SevenNet-l3i5 (machine-learned potential) predicts that S substituting for C (next to 6 Ti) in HfTi4C2N3 (R3m) (1 in 8) has a substitutional energy of -0.58 eV. HSE06 hybrid DFT gives Hf2N (Pnnm) an electronic DOS in a window of about ±0.4 eV centered on the Fermi energy of 0.333 states/eV per atom. r2SCAN meta-GGA predicts that a neutral Ba vacancy defect in BaBiLaNiO6 (Cm) (40-atom cell, chemical potentials of the pure elements) has a formation energy E_f of 7.53 eV. Experiment gives Y2O3 (cubic, Ia-3) a band gap of 5.6 eV. PBEsol+SOC gives A-type yttrium oxide (P-3m1) a calculated maximum gap around the Fermi energy of 4.119 eV and a calculated energy of the lowest unoccupied state relative to the highest occupied state of 4.119 eV. HSE06 hybrid DFT gives the Ir3MgNb2(110) surface (P4/mmm) (film thickness 4.1 Å) a work function of 4.28 eV. PET-OMAD-S (machine-learned potential) gives As-site Ge in AsB2InP2 (P3m1) (sublattice concentration 1/4) a substitutional energy of 0.29 eV. r2SCAN meta-GGA gives the Al2NiY(100) surface (Cmmm) (film thickness 8.3 Å) a work function of 4.16 eV. DFT-LDA predicts that the CaRh2Y(110) surface (P4/mmm) (film thickness 7.1 Å) has an electronic DOS in a window of about ±0.2 eV centered on the Fermi energy of 0.751 states/eV per atom. mBEEF predicts that Al4CuTi (I4/mmm) has an electronic DOS in a window of about ±0.4 eV centered on the Fermi energy of 0.719 states/eV per atom. HSE12s+SOC gives Mo3Ta4 (P6/mmm) a calculated band gap of 0.00 eV. r2SCAN meta-GGA gives CrPd8 (I4/mmm) (remark: not the ground state) a mean atomic volume of 14.8 Å^3/atom. vdW-DF-cx gives W-site Au in hexagonal tungsten carbide (P-6m2) (sublattice concentration 1/18) (remark: doubtful: it includes the strain energy of another functional's geometry) a substitutional energy of 5.84 eV. DFT (PBEsol) predicts that a neutral Al self-interstitial in ordered YGa0.75Al0.25 (Pmm2) (32-atom cell, chemical potentials of the pure elements) (remark: doubtful: a label or description may not fit the structure that was computed) has a formation energy E_f of 0.67 eV. HSE06 hybrid DFT gives the CaScSe2(11-20) surface (R-3m) (film thickness 7.9 Å) an electronic DOS in a window of about ±0.2 eV centered on the Fermi energy of 0.445 states/eV per atom. DFT-LDA gives a neutral Se-on-Te antisite (site 2 of 3) in W2SeTe3 (P-6m2) (48-atom cell) a calculated maximum gap around the Fermi energy of 0.325 eV and a calculated energy of the lowest unoccupied state relative to the highest occupied state of 0.325 eV. DFT (PBEsol) predicts that Sn-site Nb in orthorhombic calcium stannate (sublattice concentration 1/8) has a substitutional energy of -2.66 eV. OFR2 gives AgZn4 (Immm) an electronic DOS in a window of about ±0.2 eV centered on the Fermi energy of 0.245 states/eV per atom. r2SCAN+rVV10 gives InSe3Sn (P-31m) a calculated band gap of 0.39 eV. SevenNet-l3i5 (machine-learned potential) gives HfRuGa (P-62m) a bulk modulus B0 of 184 GPa. DFT-LDA predicts that CdSnSCl2 (Cmcm) has a hole conductivity effective mass (directional harmonic mean) of 1.562 m₀. N12 gives a film, in (100) orientation, of copper niobate (thickness t ≈ 11 Å (ordered-cell indices), Se substitution at the outermost O sites) an electronic DOS in a window of about ±0.2 eV centered on the Fermi energy of 0.187 states/eV per atom, a spin polarization near EF of -31.88 % and a largest on-site spin moment of 0.383 μB. PET-OMat-S (machine-learned potential) gives C4MgSr (C2/m) a formation energy per atom of 0.15 eV atom⁻¹. WC predicts that the Ni3Rh2(001) surface (Immm) (film thickness 12.8 Å) has a magnetic moment per atom of 0.65 μ_B/atom. HSE06 hybrid DFT predicts that Co7Ge8Ir (R3) (remark: doubtful: it includes the strain energy of another functional's geometry) has a mixing energy relative to CoGe and IrGe in the P213 structure of -0.116 meV per atom.